Simulation summary

According to DFT-PBEsol, pseudomorphic Fe on Ir(100) (remark: the same calculation in r2SCAN+rVV10 missed its lab check on wetting) has an energy cost per film atom of growing monolayer 1 from strain-free bulk metal (negative when wetting is favoured) of -0.12 eV, a film growth energy per atom for monolayer 2, referenced to the relaxed bulk metal of 0.06 eV, a film growth energy per atom for monolayer 3, referenced to the relaxed bulk metal of -0.01 eV, a γ(1 ML/substrate) − γ(bare substrate), with μ$_{metal}$ = E$_{bulk}$ of -0.26 J/m², an adsorption energy per atom of the first monolayer, free-atom reference (positive = exothermic) of 5.77 eV and an energy per atom to bury the first monolayer beneath the top substrate layer of -0.06 eV.

At the rev-vdW-DF2 level, pseudomorphic Ir/Nb(110) (remark: the same calculation in r2SCAN+rVV10 missed its lab check on wetting) shows an energy cost per film atom of growing monolayer 1 from strain-free bulk metal (negative when wetting is favoured) of -0.28 eV, a film growth energy per atom for monolayer 2, referenced to the relaxed bulk metal of 0.72 eV, a film growth energy per atom for monolayer 3, referenced to the relaxed bulk metal of 0.33 eV, a γ(1 ML/substrate) − γ(bare substrate), with μ$_{metal}$ = E$_{bulk}$ of -0.59 J/m², an adsorption energy per atom of the first monolayer, free-atom reference (positive = exothermic) of 7.99 eV and an energy per atom to bury the first monolayer beneath the top substrate layer of -0.05 eV.

According to DFT-PBEsol, pseudomorphic Cu/Au(100) (remark: the same calculation in r2SCAN+rVV10 missed its lab check on wetting) has an energy cost per film atom of growing monolayer 1 from strain-free bulk metal (negative when wetting is favoured) of 0.31 eV, a film growth energy per atom for monolayer 2, referenced to the relaxed bulk metal of 0.08 eV, a film growth energy per atom for monolayer 3, referenced to the relaxed bulk metal of 0.05 eV, a γ(1 ML/substrate) − γ(bare substrate), with μ$_{metal}$ = E$_{bulk}$ of 0.61 J/m², an adsorption energy per atom of the first monolayer, free-atom reference (positive = exothermic) of 3.76 eV and an energy per atom to bury the first monolayer beneath the top substrate layer of -0.51 eV.

According to r2SCAN+rVV10, pseudomorphic Hf on Ti(0001) (remark: this method missed its lab check on wetting; the slab's magnetism may be an artefact) has an energy cost per film atom of growing monolayer 1 from strain-free bulk metal (negative when wetting is favoured) of 0.26 eV, a film growth energy per atom for monolayer 2, referenced to the relaxed bulk metal of 0.26 eV, a film growth energy per atom for monolayer 3, referenced to the relaxed bulk metal of 0.22 eV, a γ(1 ML/substrate) − γ(bare substrate), with μ$_{metal}$ = E$_{bulk}$ of 0.56 J/m², an adsorption energy per atom of the first monolayer, free-atom reference (positive = exothermic) of 6.43 eV and an energy per atom to bury the first monolayer beneath the top substrate layer of 0.04 eV.

At the DFT-PBEsol level, pseudomorphic Ni on Cu(110) (remark: the same calculation in r2SCAN+rVV10 missed its lab check on wetting) shows an energy cost per film atom of growing monolayer 1 from strain-free bulk metal (negative when wetting is favoured) of 0.50 eV, a film growth energy per atom for monolayer 2, referenced to the relaxed bulk metal of -0.02 eV, a film growth energy per atom for monolayer 3, referenced to the relaxed bulk metal of 0.04 eV, a γ(1 ML/substrate) − γ(bare substrate), with μ$_{metal}$ = E$_{bulk}$ of 0.89 J/m², an adsorption energy per atom of the first monolayer, free-atom reference (positive = exothermic) of 4.96 eV and an energy per atom to bury the first monolayer beneath the top substrate layer of -0.36 eV.

According to RPBE, pseudomorphic Ta/Ru(0001) (remark: the same calculation in r2SCAN+rVV10 missed its lab check on wetting) has an energy cost per film atom of growing monolayer 1 from strain-free bulk metal (negative when wetting is favoured) of 0.29 eV, a film growth energy per atom for monolayer 2, referenced to the relaxed bulk metal of 0.30 eV, a film growth energy per atom for monolayer 3, referenced to the relaxed bulk metal of 0.44 eV, a γ(1 ML/substrate) − γ(bare substrate), with μ$_{metal}$ = E$_{bulk}$ of 0.71 J/m², an adsorption energy per atom of the first monolayer, free-atom reference (positive = exothermic) of 7.19 eV and an energy per atom to bury the first monolayer beneath the top substrate layer of -0.21 eV.

At the RPBE level, pseudomorphic Os/Ir(110) (remark: the same calculation in r2SCAN+rVV10 missed its lab check on wetting) shows an energy cost per film atom of growing monolayer 1 from strain-free bulk metal (negative when wetting is favoured) of 0.45 eV, a film growth energy per atom for monolayer 2, referenced to the relaxed bulk metal of 0.06 eV, a film growth energy per atom for monolayer 3, referenced to the relaxed bulk metal of 0.14 eV, a γ(1 ML/substrate) − γ(bare substrate), with μ$_{metal}$ = E$_{bulk}$ of 0.67 J/m², an adsorption energy per atom of the first monolayer, free-atom reference (positive = exothermic) of 7.15 eV and an energy per atom to bury the first monolayer beneath the top substrate layer of -0.40 eV.

At the DFT-PBEsol level, pseudomorphic Ag/Ru(0001) (remark: the same calculation in r2SCAN+rVV10 missed its lab check on wetting) shows an energy cost per film atom of growing monolayer 1 from strain-free bulk metal (negative when wetting is favoured) of -0.29 eV, a film growth energy per atom for monolayer 2, referenced to the relaxed bulk metal of 0.06 eV, a film growth energy per atom for monolayer 3, referenced to the relaxed bulk metal of 0.11 eV, a γ(1 ML/substrate) − γ(bare substrate), with μ$_{metal}$ = E$_{bulk}$ of -0.74 J/m², an adsorption energy per atom of the first monolayer, free-atom reference (positive = exothermic) of 3.38 eV and an energy per atom to bury the first monolayer beneath the top substrate layer of 1.47 eV.

According to RPBE, pseudomorphic V on bare TiN(100) (remark: the same calculation in r2SCAN+rVV10 missed its lab check on wetting) has an energy cost per film atom of growing monolayer 1 from strain-free bulk metal (negative when wetting is favoured) of 1.13 eV, a film growth energy per atom for monolayer 2, referenced to the relaxed bulk metal of -0.38 eV, a film growth energy per atom for monolayer 3, referenced to the relaxed bulk metal of -0.22 eV, a γ(1 ML/substrate) − γ(bare substrate), with μ$_{metal}$ = E$_{bulk}$ of 2.03 J/m² and an adsorption energy per atom of the first monolayer, free-atom reference (positive = exothermic) of 3.70 eV.

At the rev-vdW-DF2 level, pseudomorphic Rh on bare TaC(100) (remark: the same calculation in r2SCAN+rVV10 missed its lab check on wetting) shows an energy cost per film atom of growing monolayer 1 from strain-free bulk metal (negative when wetting is favoured) of 0.43 eV, a film growth energy per atom for monolayer 2, referenced to the relaxed bulk metal of 0.61 eV, a film growth energy per atom for monolayer 3, referenced to the relaxed bulk metal of -0.12 eV, a γ(1 ML/substrate) − γ(bare substrate), with μ$_{metal}$ = E$_{bulk}$ of 0.70 J/m² and an adsorption energy per atom of the first monolayer, free-atom reference (positive = exothermic) of 5.68 eV.

At the RPBE level, pseudomorphic Cu on Al(110) (remark: the same calculation in r2SCAN+rVV10 missed its lab check on wetting) shows an energy cost per film atom of growing monolayer 1 from strain-free bulk metal (negative when wetting is favoured) of -0.21 eV, a γ(1 ML/substrate) − γ(bare substrate), with μ$_{metal}$ = E$_{bulk}$ of -0.29 J/m², an adsorption energy per atom of the first monolayer, free-atom reference (positive = exothermic) of 3.25 eV and an energy per atom to bury the first monolayer beneath the top substrate layer of 0.15 eV.

According to DFT-PBEsol, pseudomorphic Co/Zn(0001) (remark: the same calculation in r2SCAN+rVV10 missed its lab check on wetting) has an energy cost per film atom of growing monolayer 1 from strain-free bulk metal (negative when wetting is favoured) of 0.96 eV, a film growth energy per atom for monolayer 2, referenced to the relaxed bulk metal of -0.10 eV, a film growth energy per atom for monolayer 3, referenced to the relaxed bulk metal of 0.18 eV, a γ(1 ML/substrate) − γ(bare substrate), with μ$_{metal}$ = E$_{bulk}$ of 2.64 J/m², an adsorption energy per atom of the first monolayer, free-atom reference (positive = exothermic) of 4.86 eV and an energy per atom to bury the first monolayer beneath the top substrate layer of -0.76 eV.

At the r2SCAN+rVV10 level, pseudomorphic Ti on O-terminated TiN(111) (1 ML O at the next N positions) (remark: this method missed its lab check on wetting; an idealized termination) shows an energy cost per film atom of growing monolayer 1 from strain-free bulk metal (negative when wetting is favoured) of 0.43 eV, a film growth energy per atom for monolayer 2, referenced to the relaxed bulk metal of -0.52 eV, a film growth energy per atom for monolayer 3, referenced to the relaxed bulk metal of 0.12 eV, a γ(1 ML/substrate) − γ(bare substrate), with μ$_{metal}$ = E$_{bulk}$ of 0.89 J/m² and an adsorption energy per atom of the first monolayer, free-atom reference (positive = exothermic) of 4.45 eV.

At the DFT-PBEsol level, pseudomorphic Fe/W(100) (remark: the same calculation in r2SCAN+rVV10 missed its lab check on wetting) shows an energy cost per film atom of growing monolayer 1 from strain-free bulk metal (negative when wetting is favoured) of -0.62 eV, a film growth energy per atom for monolayer 2, referenced to the relaxed bulk metal of 0.15 eV, a film growth energy per atom for monolayer 3, referenced to the relaxed bulk metal of 0.18 eV, a γ(1 ML/substrate) − γ(bare substrate), with μ$_{metal}$ = E$_{bulk}$ of -1.00 J/m², an adsorption energy per atom of the first monolayer, free-atom reference (positive = exothermic) of 6.28 eV and an energy per atom to bury the first monolayer beneath the top substrate layer of 0.89 eV.

According to DFT-PBEsol, pseudomorphic Mo/Pd(100) (remark: the same calculation in r2SCAN+rVV10 missed its lab check on wetting) has an energy cost per film atom of growing monolayer 1 from strain-free bulk metal (negative when wetting is favoured) of 0.71 eV, a film growth energy per atom for monolayer 2, referenced to the relaxed bulk metal of -0.03 eV, a film growth energy per atom for monolayer 3, referenced to the relaxed bulk metal of 0.48 eV, a γ(1 ML/substrate) − γ(bare substrate), with μ$_{metal}$ = E$_{bulk}$ of 1.51 J/m², an adsorption energy per atom of the first monolayer, free-atom reference (positive = exothermic) of 6.41 eV and an energy per atom to bury the first monolayer beneath the top substrate layer of -1.26 eV.

According to r2SCAN+rVV10, pseudomorphic Co on TiN(111), with a full layer of O in the places of the next N (remark: this method missed its lab check on wetting; an idealized termination; the reference is hcp Co, though this method puts fcc lower) has an energy cost per film atom of growing monolayer 1 from strain-free bulk metal (negative when wetting is favoured) of 1.88 eV, a film growth energy per atom for monolayer 2, referenced to the relaxed bulk metal of 0.06 eV, a film growth energy per atom for monolayer 3, referenced to the relaxed bulk metal of 0.46 eV and a γ(1 ML/substrate) − γ(bare substrate), with μ$_{metal}$ = E$_{bulk}$ of 3.90 J/m².

At the r2SCAN+rVV10 level, pseudomorphic Ni/Pd(111) (remark: this method missed its lab check on wetting; the slab's magnetism may be an artefact) shows an energy cost per film atom of growing monolayer 1 from strain-free bulk metal (negative when wetting is favoured) of 0.41 eV, a film growth energy per atom for monolayer 2, referenced to the relaxed bulk metal of 0.15 eV, a γ(1 ML/substrate) − γ(bare substrate), with μ$_{metal}$ = E$_{bulk}$ of 0.99 J/m², an adsorption energy per atom of the first monolayer, free-atom reference (positive = exothermic) of 4.44 eV and an energy per atom to bury the first monolayer beneath the top substrate layer of -0.57 eV.

At the r2SCAN+rVV10 level, pseudomorphic Au/Ta(100) (remark: this method missed its lab check on wetting) shows an energy cost per film atom of growing monolayer 1 from strain-free bulk metal (negative when wetting is favoured) of -1.08 eV, a film growth energy per atom for monolayer 2, referenced to the relaxed bulk metal of -0.26 eV, a film growth energy per atom for monolayer 3, referenced to the relaxed bulk metal of 0.08 eV, a γ(1 ML/substrate) − γ(bare substrate), with μ$_{metal}$ = E$_{bulk}$ of -1.60 J/m², an adsorption energy per atom of the first monolayer, free-atom reference (positive = exothermic) of 4.90 eV and an energy per atom to bury the first monolayer beneath the top substrate layer of 1.87 eV.

At the DFT-PBEsol level, pseudomorphic Ni/Au(111) (remark: the same calculation in r2SCAN+rVV10 missed its lab check on wetting) shows an energy cost per film atom of growing monolayer 1 from strain-free bulk metal (negative when wetting is favoured) of 1.09 eV, a film growth energy per atom for monolayer 2, referenced to the relaxed bulk metal of 0.32 eV, a film growth energy per atom for monolayer 3, referenced to the relaxed bulk metal of 0.51 eV, a γ(1 ML/substrate) − γ(bare substrate), with μ$_{metal}$ = E$_{bulk}$ of 2.42 J/m², an adsorption energy per atom of the first monolayer, free-atom reference (positive = exothermic) of 4.37 eV and an energy per atom to bury the first monolayer beneath the top substrate layer of -0.69 eV.

According to rev-vdW-DF2, a pseudomorphic Cu overlayer on clean TiC(100) (remark: the same calculation in r2SCAN+rVV10 missed its lab check on wetting) has an energy cost per film atom of growing monolayer 1 from strain-free bulk metal (negative when wetting is favoured) of 0.69 eV, a film growth energy per atom for monolayer 2, referenced to the relaxed bulk metal of -0.43 eV, a film growth energy per atom for monolayer 3, referenced to the relaxed bulk metal of 0.24 eV, a γ(1 ML/substrate) − γ(bare substrate), with μ$_{metal}$ = E$_{bulk}$ of 1.18 J/m² and an adsorption energy per atom of the first monolayer, free-atom reference (positive = exothermic) of 2.91 eV.

At the RPBE level, a platinum film strained to the in-plane lattice constant of bare, tungsten-terminated WC(0001) (remark: the same calculation in r2SCAN+rVV10 missed its lab check on wetting) shows an energy cost per film atom of growing monolayer 1 from strain-free bulk metal (negative when wetting is favoured) of -1.08 eV, a film growth energy per atom for monolayer 2, referenced to the relaxed bulk metal of -0.21 eV, a film growth energy per atom for monolayer 3, referenced to the relaxed bulk metal of 0.26 eV, a γ(1 ML/substrate) − γ(bare substrate), with μ$_{metal}$ = E$_{bulk}$ of -2.37 J/m² and an adsorption energy per atom of the first monolayer, free-atom reference (positive = exothermic) of 5.91 eV.

According to r2SCAN+rVV10, pseudomorphic Re on 1L-MoS$_2$ (remark: this method missed its lab check on wetting) has an energy cost per film atom of growing monolayer 1 from strain-free bulk metal (negative when wetting is favoured) of 3.71 eV, a film growth energy per atom for monolayer 2, referenced to the relaxed bulk metal of -0.24 eV, a film growth energy per atom for monolayer 3, referenced to the relaxed bulk metal of 1.02 eV, a γ(1 ML/substrate) − γ(bare substrate), with μ$_{metal}$ = E$_{bulk}$ of 6.82 J/m² and an adsorption energy per atom of the first monolayer, free-atom reference (positive = exothermic) of 4.25 eV.

According to r2SCAN+rVV10, a pseudomorphic Pd overlayer on clean ZrN(100) (remark: this method missed its lab check on wetting; this method wrongly makes the bulk metal magnetic) has an energy cost per film atom of growing monolayer 1 from strain-free bulk metal (negative when wetting is favoured) of 0.54 eV, a film growth energy per atom for monolayer 2, referenced to the relaxed bulk metal of -0.09 eV, a film growth energy per atom for monolayer 3, referenced to the relaxed bulk metal of 0.01 eV and a γ(1 ML/substrate) − γ(bare substrate), with μ$_{metal}$ = E$_{bulk}$ of 0.82 J/m².

At the RPBE level, pseudomorphic Fe on O-terminated TiN(111) (1 ML O at the next N positions) (remark: the same calculation in r2SCAN+rVV10 missed its lab check on wetting; an idealized termination) shows an energy cost per film atom of growing monolayer 1 from strain-free bulk metal (negative when wetting is favoured) of 1.67 eV, a film growth energy per atom for monolayer 2, referenced to the relaxed bulk metal of -0.08 eV, a film growth energy per atom for monolayer 3, referenced to the relaxed bulk metal of 0.56 eV, a γ(1 ML/substrate) − γ(bare substrate), with μ$_{metal}$ = E$_{bulk}$ of 3.46 J/m² and an adsorption energy per atom of the first monolayer, free-atom reference (positive = exothermic) of 2.60 eV.